First-principles data

r2SCAN ΔSCF on r2SCAN+rVV10 geometries gives a C atom (in C2H6ClSi; bonded to 3 H and Si; one of 2 alike) of reacted SiMe2Cl2 (split into C2H6ClSi (on Ir and O) and Cl (on Ir)) on Ir(111), with a quarter layer of O in fcc hollows (2×2) (coverage 0.98 per nm²) (remark: its lab check passed, but had no case like this; other products may be lower) a C 1s binding energy (referenced to the Fermi level, calibrated to one measured line) of 283.58 eV.
r2SCAN ΔSCF on r2SCAN+rVV10 geometries predicts that a C atom (in C2H6N; bonded to 3 H and N; one of 2 alike) of reacted Ta(NMe2)5 (split into C8H24N4Ta (on Al and N) and C2H6N (on Al)) on bare AlN(10-10) (coverage 0.59 per nm²) (remark: its lab check passed, but had no case like this; other products may be lower) has an EB(C 1s) (adsorbate-free surface E_vac = 0, calibrated to one experimental line) of 290.11 eV.